Rh2CoBi (I4/mmm) was studied in PBEsol, where its magnetization M equals 0.5 Bohr magnetons per atom.

LaMn₂NSi (Cmcm) (-0.75% uniaxial strain parallel to [100]) was studied in HSE06, where its magnetization M equals 0.0 Bohr magnetons per atom.

AsTiV (P-62m) (fixed TiCrAs cell) was studied in r²SCAN, where its magnetization M equals 0.4 Bohr magnetons per atom.

MnNi6 (C2/m) was studied in PBEsol, where its magnetization M equals 0.9 Bohr magnetons per atom.

Within r²SCAN, Y2MnZrS6 (R3) (+1.6% biaxial strain in the (10-10) plane) is found to have a magnetization M of 0.5 Bohr magnetons per atom.

Within mBEEF, CrZn₁₂ (Im-3) (remark: not the ground state) is found to have a magnetization M of 0.3 Bohr magnetons per atom.

CeCu2Sn2 (I4/mmm) was studied in PBEsol, where its magnetization M equals 0.1 Bohr magnetons per atom.

MoNb₂S₁₆V₄W (Amm2) was studied in rVV10, where its magnetization M equals 0.2 Bohr magnetons per atom.